Relaxed structures from a DFT study of Cr on Zn's site in ZnS (F-43m)

They can include metastable forms and reference structures, such as a clean host or a free molecule. Learned potentials proposed many of the starting structures, and made any amorphous part.

A periodic cell (CrS108Zn107, net moment 4 μB), relaxed in HSE06:
216
Lattice="0 16.1704 0 -16.1704 0 0 0 0 16.1704" pbc="T T T"
Zn -10.771 0 0
Zn -5.399 0 0
Cr 0 0.001 -0.001
Zn -8.085 2.699 0
Zn -2.75 2.75 0.024
Zn -5.408 5.408 0.006
Zn 0 5.399 0
Zn -13.472 8.085 0
Zn -8.085 8.085 0
Zn -2.699 8.085 0
Zn -10.763 10.763 0.006
Zn 0 10.772 0
Zn -13.421 13.421 0.024
Zn -8.085 13.472 0
S -9.429 1.35 1.349
S -14.76 1.411 1.312
S -14.821 6.742 1.349
S -1.35 9.429 1.349
S -6.741 14.821 1.349
S -1.412 14.759 1.317
S -4.06 1.353 1.351
S -6.742 4.047 1.352
S -12.099 4.072 1.353
S -1.352 4.06 1.351
S -9.426 6.745 1.354
S -4.046 6.743 1.352
S -12.124 9.428 1.352
S -6.745 9.426 1.354
S -14.818 12.11 1.351
S -9.428 12.124 1.352
S -4.072 12.099 1.353
S -12.11 14.818 1.351
Zn -13.468 0.013 2.671
Zn -8.085 0 2.699
Zn -16.158 2.703 2.671
Zn -10.775 2.698 2.697
Zn -5.401 2.698 2.704
Zn -13.472 5.396 2.697
Zn -8.087 5.392 2.702
Zn -2.698 5.401 2.704
Zn -10.779 8.084 2.703
Zn -5.392 8.086 2.703
Zn 0 8.085 2.699
Zn -13.473 10.77 2.704
Zn -8.084 10.779 2.703
Zn -2.698 10.775 2.697
Zn -10.77 13.473 2.704
Zn -5.396 13.472 2.697
Zn -0.014 13.466 2.672
Zn -2.704 16.157 2.672
S -12.126 1.349 4.038
S -1.341 1.341 4.008
S -14.821 4.044 4.038
S -9.432 4.043 4.05
S -4.042 4.042 4.044
S -12.127 6.739 4.05
S -6.737 6.737 4.049
S -9.433 9.434 4.049
S -12.128 12.128 4.044
S -1.349 12.125 4.04
S -14.829 14.829 4.008
S -4.045 14.821 4.04
S -6.742 1.347 4.05
S -1.347 6.742 4.05
S -14.824 9.429 4.05
S -4.043 9.431 4.05
S -6.739 12.127 4.05
S -9.429 14.824 4.05
Zn -10.784 0.002 5.39
Zn -5.388 -0.001 5.391
Zn 0 0 5.371
Zn -13.477 2.693 5.386
Zn -8.088 2.694 5.398
Zn -2.685 2.685 5.372
Zn -10.782 5.388 5.396
Zn -5.388 5.388 5.394
Zn 0.001 5.387 5.39
Zn -13.476 8.083 5.398
Zn -8.085 8.085 5.395
Zn -2.694 8.088 5.398
Zn -10.782 10.782 5.394
Zn -5.388 10.782 5.396
Zn -0.001 10.783 5.391
Zn -13.486 13.486 5.372
Zn -8.083 13.476 5.398
Zn -2.694 13.477 5.387
S -14.827 1.344 6.729
S -9.438 1.347 6.742
S -4.033 1.346 6.732
S -12.132 4.039 6.739
S -6.736 4.041 6.74
S -1.346 4.033 6.731
S -14.824 6.733 6.742
S -9.433 6.737 6.74
S -4.041 6.736 6.74
S -12.13 9.435 6.74
S -6.737 9.434 6.74
S -1.347 9.438 6.742
S -14.825 12.138 6.732
S -9.435 12.13 6.74
S -4.039 12.132 6.739
S -12.138 14.825 6.732
S -6.733 14.824 6.742
S -1.343 14.827 6.729
Zn -13.482 0 8.085
Zn -8.085 0 8.085
Zn -2.688 0 8.085
Zn -10.788 2.692 8.09
Zn -5.383 2.692 8.08
Zn 0 2.688 8.085
Zn -13.479 5.383 8.09
Zn -8.085 5.389 8.085
Zn -2.692 5.383 8.08
Zn -10.782 8.085 8.085
Zn -5.388 8.085 8.085
Zn 0 8.085 8.085
Zn -13.479 10.788 8.08
Zn -8.085 10.782 8.085
Zn -2.692 10.788 8.09
Zn -10.788 13.479 8.08
Zn -5.383 13.479 8.09
Zn 0 13.482 8.085
S -12.138 1.346 9.438
S -6.733 1.347 9.428
S -1.343 1.344 9.441
S -14.825 4.033 9.438
S -9.435 4.041 9.43
S -4.039 4.039 9.431
S -12.13 6.736 9.43
S -6.737 6.737 9.43
S -1.347 6.733 9.428
S -14.824 9.438 9.428
S -9.433 9.434 9.43
S -4.041 9.435 9.43
S -12.132 12.132 9.431
S -6.736 12.13 9.43
S -1.346 12.138 9.438
S -14.827 14.827 9.441
S -9.437 14.824 9.428
S -4.033 14.825 9.438
Zn -10.783 -0.001 10.779
Zn -5.387 0.002 10.779
Zn 0 0 10.8
Zn -13.486 2.685 10.798
Zn -8.082 2.694 10.772
Zn -2.694 2.694 10.784
Zn -10.782 5.389 10.776
Zn -5.388 5.388 10.774
Zn -0.001 5.388 10.779
Zn -13.476 8.088 10.772
Zn -8.085 8.085 10.775
Zn -2.694 8.083 10.772
Zn -10.782 10.782 10.774
Zn -5.388 10.782 10.776
Zn 0.001 10.783 10.779
Zn -13.477 13.477 10.784
Zn -8.088 13.477 10.772
Zn -2.685 13.486 10.798
S -9.429 1.347 12.12
S -4.044 1.349 12.131
S -12.128 4.043 12.126
S -6.739 4.044 12.12
S -1.349 4.045 12.13
S -14.824 6.742 12.12
S -9.433 6.737 12.121
S -4.043 6.739 12.12
S -12.127 9.432 12.12
S -6.737 9.434 12.121
S -1.347 9.429 12.12
S -14.821 12.126 12.131
S -9.431 12.127 12.12
S -4.042 12.129 12.126
S -12.125 14.821 12.13
S -6.741 14.824 12.12
S -14.829 1.342 12.162
S -1.341 14.83 12.162
Zn -8.085 0 13.472
Zn -2.703 0.014 13.499
Zn -10.77 2.698 13.466
Zn -5.396 2.698 13.473
Zn -0.013 2.704 13.498
Zn -13.473 5.401 13.466
Zn -8.084 5.392 13.468
Zn -2.698 5.396 13.473
Zn -10.779 8.087 13.468
Zn -5.392 8.084 13.468
Zn 0 8.085 13.472
Zn -13.472 10.775 13.473
Zn -8.086 10.779 13.468
Zn -2.698 10.77 13.466
Zn -16.157 13.467 13.499
Zn -10.775 13.472 13.473
Zn -5.4 13.473 13.466
Zn -13.466 16.158 13.498
S -6.741 1.35 14.821
S -12.11 1.353 14.818
S -9.428 4.047 14.818
S -14.818 4.061 14.818
S -4.072 4.072 14.817
S -12.124 6.743 14.818
S -6.744 6.745 14.816
S -1.35 6.742 14.82
S -14.821 9.429 14.821
S -9.426 9.426 14.816
S -4.046 9.428 14.818
S -12.099 12.099 14.817
S -6.742 12.124 14.818
S -1.352 12.111 14.819
S -9.429 14.821 14.82
S -4.06 14.818 14.819
S -1.411 1.413 14.855
S -14.758 14.76 14.855
Zn -13.421 2.75 16.145
Zn -2.75 13.421 16.147
Zn -10.763 5.408 16.164
Zn -5.408 10.763 16.164
